Simulation summary

We ran r²SCAN on the AlCaLa₃S₇(202̄1) surface (P6₃) and found that its γ_surf is 0.68 J/m2.
When the CuLi₂Mg₂(011̄8) surface (R3̄m) is calculated with r²SCAN, the γ_surf is 0.83 J/m2.